First-principles data

| Compound | Space group | Method | Remark | Result |
|---|---|---|---|---|
| Pd$_{3}$AuBi$_{6}$Sb$_{2}$ | R-3, no. 148 | r2SCAN+rVV10 | - | elastic stiffness C11 111 GPa; elastic stiffness C12 71.9 GPa; elastic stiffness C13 70.2 GPa; elastic stiffness C33 116 GPa; elastic stiffness C44 29.9 GPa; elastic stiffness C14 7.9 GPa |
| V$_{2}$Fe$_{3}$Al$_{3}$ | Immm, no. 71 | DFT-r2SCAN | - | elastic stiffness C11 198 GPa; elastic stiffness C12 47.2 GPa; elastic stiffness C13 109 GPa; elastic stiffness C22 274 GPa; elastic stiffness C23 24.8 GPa; elastic stiffness C33 291 GPa |
| Ba$_{13}$Mg$_{2}$ | P-1, no. 2 | DFT-r2SCAN | - | elastic stiffness C45 -0.1 GPa; elastic stiffness C46 1.1 GPa; elastic stiffness C56 0.4 GPa |
| YAg$_{4}$Si$_{2}$ | Cmmm, no. 65 | DFT-r2SCAN | - | elastic stiffness C44 53.9 GPa; elastic stiffness C55 50.3 GPa; elastic stiffness C66 47.7 GPa |
| ZrBi | Cmcm, no. 63 | DFT-r2SCAN | - | elastic stiffness C44 37.9 GPa; elastic stiffness C55 70.0 GPa; elastic stiffness C66 68.4 GPa |
| MnRh$_{4}$Zn$_{3}$ | Pmmm, no. 47 | DFT-r2SCAN | - | elastic stiffness C44 52.7 GPa; elastic stiffness C55 117 GPa; elastic stiffness C66 117 GPa |
| ZrMo$_{2}$O$_{8}$ | P-3m1, no. 164 | DFT-r2SCAN | - | elastic stiffness C11 101 GPa; elastic stiffness C12 50.6 GPa; elastic stiffness C13 16.0 GPa; elastic stiffness C33 16.1 GPa; elastic stiffness C44 6.4 GPa; elastic stiffness C14 5.4 GPa |
| Y2Ga2Al | C2/m | DFT-r2SCAN | - | elastic stiffness C46 -1.2 GPa |
| AgCdInS3 | Cm | r2SCAN+rVV10 | - | elastic stiffness C11 92.4 GPa; elastic stiffness C12 45.4 GPa; elastic stiffness C13 52.7 GPa; elastic stiffness C22 85.6 GPa; elastic stiffness C23 51.9 GPa; elastic stiffness C33 79.6 GPa |
| CuVO3 | Cm | DFT-r2SCAN | - | elastic stiffness C46 -10.0 GPa |
| tetragonal YMn4Ga4Al4 | I4/mmm | DFT-r2SCAN | - | elastic stiffness C11 202 GPa; elastic stiffness C12 41.8 GPa; elastic stiffness C13 29.2 GPa; elastic stiffness C33 143 GPa; elastic stiffness C44 72.7 GPa; elastic stiffness C66 57.0 GPa |
| Ba2AlGe2 | C2/m | DFT-r2SCAN | - | elastic stiffness C44 29.9 GPa; elastic stiffness C55 25.7 GPa; elastic stiffness C66 22.9 GPa; elastic stiffness C15 -2.9 GPa; elastic stiffness C25 7.6 GPa; elastic stiffness C35 -5.3 GPa |
| Ba$_{2}$Fe$_{3}$HP$_{6}$O$_{22}$ | P-1, no. 2 | r2SCAN+U | - | elastic stiffness C24 12.3 GPa; elastic stiffness C25 -18.9 GPa; elastic stiffness C26 -0.1 GPa; elastic stiffness C34 -3.6 GPa; elastic stiffness C35 -11.5 GPa; elastic stiffness C36 -8.2 GPa |
| VCrMnAl | F-43m, no. 216 | DFT-r2SCAN | - | elastic stiffness C11 258 GPa; elastic stiffness C12 68.9 GPa; elastic stiffness C44 132 GPa |
| Ti$_{8}$Al$_{4}$CN$_{3}$ | P-3m1, no. 164 | DFT-r2SCAN | - | elastic stiffness C11 332 GPa; elastic stiffness C12 68.0 GPa; elastic stiffness C13 88.8 GPa; elastic stiffness C33 305 GPa; elastic stiffness C44 134 GPa; elastic stiffness C14 0.4 GPa |
| Dy$_{3}$Zn$_{11}$ | Immm, no. 71 | DFT-r2SCAN | - | elastic stiffness C11 167 GPa; elastic stiffness C12 75.5 GPa; elastic stiffness C13 26.6 GPa; elastic stiffness C22 109 GPa; elastic stiffness C23 70.4 GPa; elastic stiffness C33 157 GPa |
| tetragonal TbNi4As2 | P4_2/mnm | DFT-r2SCAN | - | elastic stiffness C11 224 GPa; elastic stiffness C12 119 GPa; elastic stiffness C13 127 GPa; elastic stiffness C33 261 GPa; elastic stiffness C44 82.0 GPa; elastic stiffness C66 80.8 GPa |
| Ba$_{2}$ZnInN | P2$_{1}$/m, no. 11 | r2SCAN+rVV10 | - | elastic stiffness C44 15.7 GPa; elastic stiffness C55 9.7 GPa; elastic stiffness C66 21.2 GPa; elastic stiffness C15 1.6 GPa; elastic stiffness C25 -4.9 GPa; elastic stiffness C35 5.8 GPa |
| Ba$_{2}$SnBiAs | P2$_{1}$/m, no. 11 | r2SCAN+rVV10 | elastically unstable | elastic stiffness C44 2.7 GPa; elastic stiffness C55 5.9 GPa; elastic stiffness C66 6.0 GPa; elastic stiffness C15 -4.4 GPa; elastic stiffness C25 1.2 GPa; elastic stiffness C35 3.9 GPa |
| Ag$_{2}$MgCr$_{2}$O$_{8}$ | Amm2, no. 38 | DFT-r2SCAN | - | elastic stiffness C44 9.7 GPa; elastic stiffness C55 10.9 GPa; elastic stiffness C66 9.4 GPa |
| ilmenite AgSbO$_{3}$ | - | DFT-r2SCAN | elastically unstable | elastic stiffness C15 -1.0 GPa |
| Ba$_{3}$In$_{2}$MoO$_{9}$ | P-3m1, no. 164 | DFT-r2SCAN | - | elastic stiffness C11 240 GPa; elastic stiffness C12 91.0 GPa; elastic stiffness C13 88.4 GPa; elastic stiffness C33 251 GPa; elastic stiffness C44 73.9 GPa; elastic stiffness C14 1.5 GPa |
| Pb$_{2}$CdTeO$_{6}$ | C2/c, no. 15 | DFT-r2SCAN | - | elastic stiffness C46 -7.1 GPa |
| Cr$_{2}$O$_{5}$ | P2$_{1}$2$_{1}$2$_{1}$, no. 19 | r2SCAN+U | - | elastic stiffness C11 124 GPa; elastic stiffness C12 19.0 GPa; elastic stiffness C13 23.5 GPa; elastic stiffness C22 58.2 GPa; elastic stiffness C23 43.2 GPa; elastic stiffness C33 73.2 GPa |
| MgZn11Ga | C2/m | DFT-r2SCAN | - | elastic stiffness C46 -1.2 GPa |
| C$_{10}$H$_{6}$AgNO$_{2}$ | C2/c, no. 15 | r2SCAN+rVV10 | - | elastic stiffness C46 -8.6 GPa |
| Sc3Zr | Imm2 | DFT-r2SCAN | - | elastic stiffness C11 120 GPa; elastic stiffness C12 35.3 GPa; elastic stiffness C13 44.3 GPa; elastic stiffness C22 117 GPa; elastic stiffness C23 36.7 GPa; elastic stiffness C33 116 GPa |
| Ba$_{2}$CaIn$_{2}$P$_{4}$ | C2/m, no. 12 | r2SCAN+rVV10 | - | elastic stiffness C11 78.3 GPa; elastic stiffness C12 27.2 GPa; elastic stiffness C13 23.9 GPa; elastic stiffness C22 110 GPa; elastic stiffness C23 29.2 GPa; elastic stiffness C33 94.0 GPa |
| FeV$_{2}$O$_{6}$ | C2/c, no. 15 | r2SCAN+U | - | elastic stiffness C46 9.8 GPa |
| Mn$_{3}$Ni$_{3}$As$_{2}$P | P-62m, no. 189 | DFT-r2SCAN | - | elastic stiffness C11 221 GPa; elastic stiffness C12 84.4 GPa; elastic stiffness C13 72.5 GPa; elastic stiffness C33 195 GPa; elastic stiffness C44 51.3 GPa |
| CaTiO(PO$_{4}$) | C2/c, no. 15 | r2SCAN+U | - | elastic stiffness C11 182 GPa; elastic stiffness C12 64.2 GPa; elastic stiffness C13 49.4 GPa; elastic stiffness C22 281 GPa; elastic stiffness C23 86.8 GPa; elastic stiffness C33 194 GPa |
| Sr3Ca4Sn4 | Immm | DFT-r2SCAN | - | elastic stiffness C44 13.3 GPa; elastic stiffness C55 17.9 GPa; elastic stiffness C66 31.7 GPa |